Computed values

[r²SCAN] Cd1 Se2 Sn1 in P4/mmm, #123: crystal density = 6.464 g/cm3, mean nearest-neighbour (NN) spacing = 2.918 angstrom, lattice parameter a = 4.138 angstrom, lattice parameter c = 5.837 angstrom, ⟨d⟩ from the Cd site to its 6 NNs = 2.923 angstrom
[HSE06] KCuF2 in R-3m: crystal density = 2.703 g/cm3, mean nearest-neighbour (NN) spacing = 2.023 angstrom, lattice parameter a = 3.976 angstrom, lattice parameter c = 18.93 angstrom, ⟨d⟩ from the K site to its 6 NNs = 2.660 angstrom
[r²SCAN] MgZr2C in P63/mmc: crystal density = 4.747 g/cm3, mean nearest-neighbour (NN) spacing = 2.551 angstrom, lattice parameter a = 3.330 angstrom, lattice parameter c = 15.94 angstrom, ⟨d⟩ from the Zr site to its 3 NNs = 2.291 angstrom
[r²SCAN] KNbS3 in R-3: crystal density = 2.945 g/cm3, mean nearest-neighbour (NN) spacing = 2.532 angstrom, lattice parameter a = 6.602 angstrom, lattice parameter c = 20.45 angstrom, ⟨d⟩ from the S site to its 2 NNs = 2.463 angstrom
[r²SCAN] Al2 In1 Sb4 Sc1 in I-4, #82: crystal density = 4.480 g/cm3, mean nearest-neighbour (NN) spacing = 2.722 angstrom, lattice parameter a = 6.417 angstrom, lattice parameter c = 12.62 angstrom, ⟨d⟩ from the Sc site to its 4 NNs = 2.845 angstrom
[PBEsol] Al1 Cu1 Mo3 Nb3 in Pmm2, #25: crystal density = 8.760 g/cm3, mean nearest-neighbour (NN) spacing = 2.551 angstrom, lattice parameter a = 4.971 angstrom, unit-cell parameter b = 5.007 angstrom, lattice parameter c = 5.005 angstrom, ⟨d⟩ from the Cu site to its 12 NNs = 2.795 angstrom
[r²SCAN] Al2 Ru1 in Fm-3m, #225: crystal density = 5.217 g/cm3, mean nearest-neighbour (NN) spacing = 2.521 angstrom, lattice parameter a = 5.822 angstrom, ⟨d⟩ from the Ru site to its 8 NNs = 2.521 angstrom [measured: Al2 Ru1 (Fddd): density = 6.206 g/cm³ (X-ray)]
[r²SCAN] Au2 Be1 S4 Si1 in I-4, #82: crystal density = 6.178 g/cm3, mean nearest-neighbour (NN) spacing = 2.221 angstrom, lattice parameter a = 5.513 angstrom, lattice parameter c = 9.892 angstrom, mean bond length at the Au site for 4-fold coordination = 2.513 angstrom
[r²SCAN] Ga3 Ge2 Mg3 Ru1 in P-62m, #189: crystal density = 5.667 g/cm3, mean nearest-neighbour (NN) spacing = 2.653 angstrom, lattice parameter a = 7.264 angstrom, lattice parameter c = 3.389 angstrom, ⟨d⟩ from the Ru site to its 9 NNs = 2.611 angstrom
[r²SCAN+D3(BJ)] ZrOHI in R-3m: crystal density = 6.139 g/cm3, mean nearest-neighbour (NN) spacing = 2.321 angstrom, lattice parameter a = 3.642 angstrom, lattice parameter c = 33.22 angstrom, ⟨d⟩ from the Zr site to its 7 NNs = 2.169 angstrom
[HSE06] F2 I1 Rb1 in P63/mmc, #194: crystal density = 3.477 g/cm3, mean nearest-neighbour (NN) spacing = 2.298 angstrom, lattice parameter a = 4.652 angstrom, ⟨d⟩ from the Rb site to its 6 NNs = 2.900 angstrom
[r²SCAN] Ca4 Se5 Zn1 in I-4m2, #119: crystal density = 3.181 g/cm3, mean nearest-neighbour (NN) spacing = 2.739 angstrom, lattice parameter a = 4.443 angstrom, lattice parameter c = 32.83 angstrom, ⟨d⟩ from the Ca site to its 4 NNs = 2.823 angstrom
[r²SCAN] Ag1 Li1 Te1 in Pnma, #62: crystal density = 5.705 g/cm3, mean nearest-neighbour (NN) spacing = 2.786 angstrom, lattice parameter a = 7.457 angstrom, unit-cell parameter b = 4.468 angstrom, lattice parameter c = 8.471 angstrom, ⟨d⟩ from the Ag site to its 16 NNs = 3.547 angstrom
[PBEsol] Nb8 Ta1 W1 in P-1, #2: crystal density = 10.62 g/cm3, mean nearest-neighbour (NN) spacing = 2.788 angstrom, lattice parameter a = 5.395 angstrom, unit-cell parameter b = 5.410 angstrom, lattice parameter c = 7.161 angstrom, mean bond length at the W site for 8-fold coordination = 2.794 angstrom
[PBEsol] Fe2 Ni3 Pt1 in P4/mmm, #123: crystal density = 11.51 g/cm3, mean nearest-neighbour (NN) spacing = 2.492 angstrom, lattice parameter a = 2.567 angstrom, lattice parameter c = 10.56 angstrom, ⟨d⟩ from the Pt site to its 12 NNs = 2.611 angstrom
[r²SCAN] Ba1 Ge1 In1 in Pnma, #62: crystal density = 5.932 g/cm3, mean nearest-neighbour (NN) spacing = 2.990 angstrom, lattice parameter a = 7.859 angstrom, unit-cell parameter b = 4.519 angstrom, lattice parameter c = 10.24 angstrom